Calculated properties

At the GGA-PBEsol level, the PdPtMg4Ge2(11-20) surface in P-6m2 (10.9-Å-thick slab) shows a workfunction of 4.2 eV.

At the GGA-PBEsol level, gold at the cobalt position (Au_Co) (next to 4 Co and 4 Ir) in GaCo2Ir in F-43m (1 out of 16) shows a substitution energy E_sub of 1.0 eV.